Computed values

ordered TiSe0.5S1.5 in P3m1; r2SCAN+rVV10; volume: 20.0 Å³ per atom
Cs2WO4 in Pnma; HSEsol; magnetic moment: 0.00 μB per atom
Co2Sc3F15 in Pmm2; r2SCAN+U; magnetic moment: 0.00 μB per atom
ordered KNa0.5Li0.5BeF4 in P-3m1; DFT-r2SCAN; calculated band gap: 7.83 eV